Calculated properties

| Crystal | Space group | Method | Remark | Result |
|---|---|---|---|---|
| ordered SrW0.5Mo0.5O4 | I-4 | PET-OMat-S (machine-learned potential) | - | second-order elastic constant C44 28.26 GPa; highest zone-center phonon frequency of the computed cell 865.8 cm⁻¹; Voigt-Reuss-Hill Poisson ratio ν_VRH 0.300; aggregate compressional wave velocity V_P 4.375 km/s; polycrystalline transverse sound velocity 2.339 km/s; Debye temperature Θ_D from the average sound velocity 313.7 K |
| CdCuVO4 | Cm | r²SCAN+D3(BJ) | - | mean density of states in a window of roughly ±0.2 eV centred on E_F 0.400 states/eV per atom; spin polarization near E_F 51.16 %; largest on-site spin moment 0.549 Bohr magnetons |
| Pd3Cu | Pm-3m | EAM (force field) | without LO-TO splitting | highest phonon wavenumber at q = 0 (without LO–TO splitting) 224 cm⁻¹ |
| Ti4Pt | R-3m | DFT (LDA) | - | heat of formation -0.51 eV atom⁻¹ |